Calculated properties

Calculations on LuCo2BGe in I4mm, No. 107 with PBEsol yield a resistivity times mean free path, ρλ (in the basal plane) of 16.36 10⁻¹⁶ Ω m², a resistivity times mean free path, ρλ (along c) of 6.906 10⁻¹⁶ Ω m², a Poisson's ratio (Hill average) of 0.233, a longitudinal speed of sound in a polycrystal of 5.566 km/s, a transverse speed of sound in a polycrystal of 3.285 km/s and an elastic Debye temperature of 466.5 K.

With PBEsol, we obtain for LuO in P63/mmc, No. 194 a resistivity times mean free path, ρλ (in the basal plane) of 23.62 10⁻¹⁶ Ω m² and a resistivity times mean free path, ρλ (along c) of 6.418 10⁻¹⁶ Ω m².

Calculations on HfNbMo3 in R3m, No. 160 with PBEsol yield a resistivity times mean free path, ρλ (in the basal plane) of 7.691 10⁻¹⁶ Ω m², a resistivity times mean free path, ρλ (along c) of 10.30 10⁻¹⁶ Ω m², a Poisson's ratio (Hill average) of 0.328, a longitudinal speed of sound in a polycrystal of 5.410 km/s, a transverse speed of sound in a polycrystal of 2.735 km/s and an elastic Debye temperature of 357.9 K.

Calculations on AgCu2Ti in I-4m2, No. 119 with r²SCAN yield a resistivity times mean free path, ρλ (in the basal plane) of 9.278 10⁻¹⁶ Ω m² and a resistivity times mean free path, ρλ (along c) of 20.76 10⁻¹⁶ Ω m².

Calculations on Zr2InN in R-3m, No. 166 (on the lattice of Ti2InN) with r²SCAN yield a resistivity times mean free path, ρλ (in the basal plane) of 16.66 10⁻¹⁶ Ω m² and a resistivity times mean free path, ρλ (along c) of 18.30 10⁻¹⁶ Ω m².

With PBEsol, we obtain for NbAsP in P4/nmm a resistivity times mean free path, ρλ (in the basal plane) of 11.03 10⁻¹⁶ Ω m², a resistivity times mean free path, ρλ (along c) of 19.37 10⁻¹⁶ Ω m², a Poisson's ratio (Hill average) of 0.300, a longitudinal speed of sound in a polycrystal of 5.977 km/s, a transverse speed of sound in a polycrystal of 3.196 km/s and an elastic Debye temperature of 423.4 K.

With PBEsol, we obtain for YRhCuSi2 in I-4m2, No. 119 a resistivity times mean free path, ρλ (in the basal plane) of 13.83 10⁻¹⁶ Ω m², a resistivity times mean free path, ρλ (along c) of 7.530 10⁻¹⁶ Ω m², a Poisson's ratio (Hill average) of 0.307, a longitudinal speed of sound in a polycrystal of 5.935 km/s, a transverse speed of sound in a polycrystal of 3.131 km/s and an elastic Debye temperature of 416.3 K.

Calculations on La2Ni2GeP in P-6m2, No. 187 with PBEsol yield a resistivity times mean free path, ρλ (in the basal plane) of 18.04 10⁻¹⁶ Ω m², a resistivity times mean free path, ρλ (along c) of 66.24 10⁻¹⁶ Ω m², a Poisson's ratio (Hill average) of 0.332, a longitudinal speed of sound in a polycrystal of 4.758 km/s, a transverse speed of sound in a polycrystal of 2.388 km/s and an elastic Debye temperature of 296.2 K.

With PBEsol, we obtain for Ba2MgCu in R3m, No. 160 (on the lattice of Ba2MgPd) a resistivity times mean free path, ρλ (in the basal plane) of 18.41 10⁻¹⁶ Ω m² and a resistivity times mean free path, ρλ (along c) of 31.54 10⁻¹⁶ Ω m².

Calculations on TaZrWMo in P4mm, No. 99 with r²SCAN yield a resistivity times mean free path, ρλ (in the basal plane) of 5.244 10⁻¹⁶ Ω m² and a resistivity times mean free path, ρλ (along c) of 5.938 10⁻¹⁶ Ω m².

With r²SCAN+rVV10, we obtain for WNi2Au in P4/mmm, No. 123 (on the lattice of WNi2Cu) a resistivity times mean free path, ρλ (in the basal plane) of 7.236 10⁻¹⁶ Ω m² and a resistivity times mean free path, ρλ (along c) of 10.53 10⁻¹⁶ Ω m².

Calculations on In2NAs in R3m (on the lattice of In2NP) with PBEsol yield a resistivity times mean free path, ρλ (in the basal plane) of 42.50 10⁻¹⁶ Ω m² and a resistivity times mean free path, ρλ (along c) of 98.12 10⁻¹⁶ Ω m².

With r²SCAN, we obtain for rock-salt HfN in Fm-3m (+1% biaxial strain in the (111) plane) a resistivity times mean free path, ρλ (in the basal plane) of 6.679 10⁻¹⁶ Ω m², a resistivity times mean free path, ρλ (along c) of 6.885 10⁻¹⁶ Ω m², an energy relative to the unstrained cell of 3.563 meV/atom and a mean in-plane stress, positive in tension of 4.777 GPa.

Calculations on PtAgCu2 in P4mm, No. 99 with r²SCAN yield a resistivity times mean free path, ρλ (in the basal plane) of 8.567 10⁻¹⁶ Ω m² and a resistivity times mean free path, ρλ (along c) of 11.38 10⁻¹⁶ Ω m².

With r²SCAN, we obtain for Y2SbTe in P4/mmm, No. 123 (on the lattice of In2SbTe) a resistivity times mean free path, ρλ (in the basal plane) of 19.73 10⁻¹⁶ Ω m² and a resistivity times mean free path, ρλ (along c) of 19.59 10⁻¹⁶ Ω m².

With PBEsol, we obtain for MgZrCu in P4/nmm a resistivity times mean free path, ρλ (in the basal plane) of 13.49 10⁻¹⁶ Ω m², a resistivity times mean free path, ρλ (along c) of 15.63 10⁻¹⁶ Ω m², a Poisson's ratio (Hill average) of 0.255, a longitudinal speed of sound in a polycrystal of 4.865 km/s, a transverse speed of sound in a polycrystal of 2.791 km/s and an elastic Debye temperature of 350.5 K.